TaSe2 (R-3m): theory against experiment

Lattice constant c
- calculated, rVV10: 19.43 Å
- calculated, PBE+D3(BJ): 18.95 Å
- calculated, r²SCAN+D3(BJ): 19.22 Å
- measured: 19.101 Å (CdCl2 type, X-ray powder diffraction)
- measured: 19.1 Å (3R, phase reported at Ta excess x 0.03-0.25)

Lattice constant a
- calculated, r²SCAN+D3(BJ): 3.481 Å
- calculated, rVV10: 3.525 Å
- calculated, PBE+D3(BJ): 3.431 Å
- measured: 3.446 Å (CdCl2 type, X-ray powder diffraction)
- measured: 3.428 Å (3R, phase reported at Ta excess x 0.03-0.25)

Density
- calculated, r²SCAN+rVV10: 8.33 g/cm³
- calculated, rVV10: 8.071 g/cm³
- calculated, rev-vdW-DF2: 8.42 g/cm³
- calculated, PBE+D3(BJ): 8.732 g/cm³
- calculated, optB86b-vdW: 7.89 g/cm³
- calculated, r²SCAN+D3(BJ): 8.369 g/cm³
- measured: 8.593 g/cm³ (CdCl2 type, powder, X-ray density)